Computed values

## amorphous Mo62B28Si10
DFT-r2SCAN results
remark: a learned potential made the glass
density: 8.46 g/cm3

## non-crystalline Ge36Te39S25
r2SCAN+rVV10 results
remark: a learned potential made the glass
harmonic phonon specific heat at 100 K: 0.201 J g⁻¹ K⁻¹
harmonic phonon specific heat at 150 K: 0.240 J g⁻¹ K⁻¹
harmonic phonon specific heat at 200 K: 0.260 J g⁻¹ K⁻¹
harmonic phonon specific heat at 250 K: 0.272 J g⁻¹ K⁻¹
harmonic phonon specific heat at 300 K: 0.279 J g⁻¹ K⁻¹
harmonic phonon specific heat at 400 K: 0.286 J g⁻¹ K⁻¹

## non-crystalline As26Se69S5
r2SCAN+rVV10 results
remark: a learned potential made the glass
density: 4.21 g/cm3

## non-crystalline Ta28.57O71.43, substitutional phosphorus on the tantalum site (PTa), mean over sites, Fermi level at the valence band's top, against black P and bcc Ta
DFT-r2SCAN results
remark: the same calculation in HSE06 failed its lab check; a learned potential made the glass
defect formation energy (q = +1): 2.43 eV
defect formation energy (q = 0): 2.77 eV
defect formation energy (q = -1): 6.65 eV
defect formation energy (q = -2): 9.58 eV

## amorphous Ga30As5S65
r2SCAN+rVV10 results
remark: a learned potential made the glass
density: 3.19 g/cm3

## amorphous B69Al31 oxide
r2SCAN+rVV10 results
remark: a learned potential made the glass
density: 2.208 g/cm3
Young modulus: 46.002 GPa
mean coordination of the cations: 3.467
mean bond length: 1.537 angstrom
ΔE_form: -2.706 eV atom⁻¹

## non-crystalline 40.9Al2O3–48.5HfO2–10.6Ta2O5 (mol%)
r2SCAN+rVV10 results
remark: a learned potential made the glass; this method failed its lab check; its conductivities tend to be low
harmonic Allen-Feldman heat conductivity at 300 K: 0.874 W/(m K)
thermal diffusivity D at T = 300 K: 0.358 mm²/s

## a-W53Pt24Si18Ni5
DFT-r2SCAN results
remark: a learned potential made the glass
density: 16.567 g/cm3
mean coordination number: 11.953
mean bond length: 2.763 angstrom
ΔE_form: 0.004 eV atom⁻¹

## non-crystalline Hf0.46Al0.44La0.05Si0.05O1.627N0.086
r2SCAN+rVV10 results
remark: a learned potential made the glass
ε_∞: 3.74
ε(0): 16.0

## non-crystalline 66.7HfO2–33.3La2O3 (mol%)
r2SCAN with HSE06's shift results
remark: a learned potential made the glass
computed Tauc band gap: 5.408 eV
n(633 nm): 2.064

## non-crystalline 36.7Al2O3–56.1SiO2–7.2K2O (mol%)
r2SCAN+rVV10 results
remark: a learned potential made the glass; this method failed its lab check; its conductivities tend to be low
Allen–Feldman thermal conductivity κ_AF at T = 100 K: 0.431 W/(m K)
Allen–Feldman thermal conductivity κ_AF at T = 150 K: 0.615 W/(m K)
Allen–Feldman thermal conductivity κ_AF at T = 200 K: 0.747 W/(m K)
Allen–Feldman thermal conductivity κ_AF at T = 250 K: 0.842 W/(m K)
Allen–Feldman thermal conductivity κ_AF at T = 400 K: 1.01 W/(m K)
Allen–Feldman thermal conductivity κ_AF at T = 500 K: 1.06 W/(m K)

## non-crystalline 62.4HfO2–31.7SiO2–5.8Al2O3 (mol%)
r2SCAN+rVV10 results
remark: a learned potential made the glass; this method failed its lab check; its conductivities tend to be low
Allen–Feldman thermal conductivity κ_AF at T = 600 K: 0.795 W/(m K)